Computed values

Compound	Symmetry	System	Method	Remark	Result
GaN	-	Ti_Ga, ground-state configuration in each charge state	HSE06	not checked against measurements	lowest principal value of the force dipole tensor at defect charge q = 0 (positive when it dilates the crystal) 2.5 eV; intermediate eigenvalue of the elastic dipole tensor in charge state 0 (positive for lattice expansion) 4.2 eV; largest eigenvalue of the defect force-dipole tensor at charge 0 (positive when the defect expands the lattice) 6.2 eV
4H-SiC	-	F_C–N_C, ground-state configuration in each charge state	HSE06	the pair may not be bound; not checked against measurements	lowest eigenvalue of the elastic dipole tensor in charge state +2, with the Fermi level at the VBM (positive for lattice expansion) -7.6 eV; P2 (principal elastic dipole components ordered P1 ≤ P2 ≤ P3, positive = expansive), q = +2, EF = E_VBM -0.7 eV; P1 in the +2 charge state for EF = Ev (elastic dipole principal values ordered P1 ≥ P2 ≥ P3, positive for dilatation of the crystal) 15.2 eV
HfZrO4	Pc	C on O's site next to a vacancy of O, an ordered alloy, in its lowest form at each charge	r2SCAN	not checked against measurements	lowest eigenvalue of the elastic dipole tensor in charge state -2, with the Fermi level at the VBM (positive for lattice expansion) 3.6 eV; P2 (principal elastic dipole components ordered P1 ≤ P2 ≤ P3, positive = expansive), q = -2, EF = E_VBM 7.5 eV; P1 in the -2 charge state for EF = Ev (elastic dipole principal values ordered P1 ≥ P2 ≥ P3, positive for dilatation of the crystal) 14.0 eV
ferroelectric orthorhombic HfO2	-	O_i–O_i, ground-state configuration in each charge state	DD-r2SCAN	not checked against measurements	lowest eigenvalue of the elastic dipole tensor in charge state -2, with the Fermi level at the VBM (positive for lattice expansion) 6.3 eV; P2 (principal elastic dipole components ordered P1 ≤ P2 ≤ P3, positive = expansive), q = -2, EF = E_VBM 20.7 eV; P1 in the -2 charge state for EF = Ev (elastic dipole principal values ordered P1 ≥ P2 ≥ P3, positive for dilatation of the crystal) 34.2 eV
cubic Y2O3	Ia-3	O_i, ground-state configuration in each charge state	DD-r2SCAN	the supercell may bias an open shell's anisotropy; not checked against measurements	lowest eigenvalue of the elastic dipole tensor in charge state +1, with the Fermi level at the VBM (positive for lattice expansion) 4.2 eV; P2 (principal elastic dipole components ordered P1 ≤ P2 ≤ P3, positive = expansive), q = +1, EF = E_VBM 7.7 eV; P1 in the +1 charge state for EF = Ev (elastic dipole principal values ordered P1 ≥ P2 ≥ P3, positive for dilatation of the crystal) 13.3 eV
monoclinic Ga2O3	-	Pt_i, minimum-energy geometry along the jump path	r2SCAN	a rival form or path lies close; not checked against measurements	lowest eigenvalue of the elastic dipole tensor in charge state +2, with the Fermi level at the VBM (positive for lattice expansion) 10.1 eV; P2 (principal elastic dipole components ordered P1 ≤ P2 ≤ P3, positive = expansive), q = +2, EF = E_VBM 23.1 eV; P1 in the +2 charge state for EF = Ev (elastic dipole principal values ordered P1 ≥ P2 ≥ P3, positive for dilatation of the crystal) 30.7 eV
diamond cubic Si	Fd-3m	Cu on Si's site, in its lowest form at each charge	DD-r2SCAN	the spin is unsure	lowest principal value of the force dipole tensor at defect charge q = 0 (positive when it dilates the crystal) -10.5 eV; intermediate eigenvalue of the elastic dipole tensor in charge state 0 (positive for lattice expansion) -1.3 eV; largest eigenvalue of the defect force-dipole tensor at charge 0 (positive when the defect expands the lattice) 5.1 eV
θ-Al2O3	C2/m	Mg_Al–V_Al, minimum-energy geometry along the jump path	r2SCAN	a rival form or path lies close; the pair may not be bound; not checked against measurements	lowest eigenvalue of the elastic dipole tensor in charge state -4, with the Fermi level at the VBM (positive for lattice expansion) -7.1 eV; P2 (principal elastic dipole components ordered P1 ≤ P2 ≤ P3, positive = expansive), q = -4, EF = E_VBM 8.1 eV; P1 in the -4 charge state for EF = Ev (elastic dipole principal values ordered P1 ≥ P2 ≥ P3, positive for dilatation of the crystal) 18.4 eV
InGaZnO4	P2/m	Si_Ga–O_i, ordered cations, ground-state configuration in each charge state	HSEsol	not checked against measurements	lowest eigenvalue of the elastic dipole tensor in charge state -1, with the Fermi level at the VBM (positive for lattice expansion) -3.9 eV; P2 (principal elastic dipole components ordered P1 ≤ P2 ≤ P3, positive = expansive), q = -1, EF = E_VBM 5.3 eV; P1 in the -1 charge state for EF = Ev (elastic dipole principal values ordered P1 ≥ P2 ≥ P3, positive for dilatation of the crystal) 10.4 eV
monoclinic ZrO2	-	Si_Zr–O_i, ground-state configuration in each charge state	HSE06	not checked against measurements	lowest principal value of the force dipole tensor at defect charge q = 0 (positive when it dilates the crystal) -8.0 eV; intermediate eigenvalue of the elastic dipole tensor in charge state 0 (positive for lattice expansion) -1.3 eV; largest eigenvalue of the defect force-dipole tensor at charge 0 (positive when the defect expands the lattice) 4.8 eV
bixbyite In2O3	-	Si_In–V_O, ground-state configuration in each charge state	DD-r2SCAN	not checked against measurements	lowest eigenvalue of the elastic dipole tensor in charge state +3, with the Fermi level at the VBM (positive for lattice expansion) -12.5 eV; P2 (principal elastic dipole components ordered P1 ≤ P2 ≤ P3, positive = expansive), q = +3, EF = E_VBM -2.4 eV; P1 in the +3 charge state for EF = Ev (elastic dipole principal values ordered P1 ≥ P2 ≥ P3, positive for dilatation of the crystal) 2.5 eV
AlN	-	Re_Al, ground-state configuration in each charge state	DD-r2SCAN	not checked against measurements	lowest eigenvalue of the elastic dipole tensor in charge state +1, with the Fermi level at the VBM (positive for lattice expansion) 4.6 eV; P2 (principal elastic dipole components ordered P1 ≤ P2 ≤ P3, positive = expansive), q = +1, EF = E_VBM 6.1 eV; P1 in the +1 charge state for EF = Ev (elastic dipole principal values ordered P1 ≥ P2 ≥ P3, positive for dilatation of the crystal) 6.5 eV
β-Si3N4	-	B_Si–C_Si, ground-state configuration in each charge state	DD-r2SCAN	the supercell may bias an open shell's anisotropy; not checked against measurements	lowest eigenvalue of the elastic dipole tensor in charge state +1, with the Fermi level at the VBM (positive for lattice expansion) -34.3 eV; P2 (principal elastic dipole components ordered P1 ≤ P2 ≤ P3, positive = expansive), q = +1, EF = E_VBM -15.2 eV; P1 in the +1 charge state for EF = Ev (elastic dipole principal values ordered P1 ≥ P2 ≥ P3, positive for dilatation of the crystal) -3.6 eV
α-quartz SiO2	P3221	B on Si's site next to F on O's site, in its lowest form at each charge	HSE06	not checked against measurements	lowest principal value of the force dipole tensor at defect charge q = 0 (positive when it dilates the crystal) -3.6 eV; intermediate eigenvalue of the elastic dipole tensor in charge state 0 (positive for lattice expansion) -2.8 eV; largest eigenvalue of the defect force-dipole tensor at charge 0 (positive when the defect expands the lattice) 3.2 eV
zinc-blende SiGe	-	B_Ge–P_Ge, ordered phase of the alloy, minimum-energy defect configuration at each q	DD-r2SCAN	not checked against measurements	lowest principal value of the force dipole tensor at defect charge q = 0 (positive when it dilates the crystal) -14.9 eV; intermediate eigenvalue of the elastic dipole tensor in charge state 0 (positive for lattice expansion) -14.7 eV; largest eigenvalue of the defect force-dipole tensor at charge 0 (positive when the defect expands the lattice) -14.3 eV
hexagonal La2O3	-	Hf_i, minimum-energy geometry along the jump path	HSE06	not checked against measurements	lowest eigenvalue of the elastic dipole tensor in charge state +4, with the Fermi level at the VBM (positive for lattice expansion) 13.5 eV; P2 (principal elastic dipole components ordered P1 ≤ P2 ≤ P3, positive = expansive), q = +4, EF = E_VBM 14.7 eV; P1 in the +4 charge state for EF = Ev (elastic dipole principal values ordered P1 ≥ P2 ≥ P3, positive for dilatation of the crystal) 39.1 eV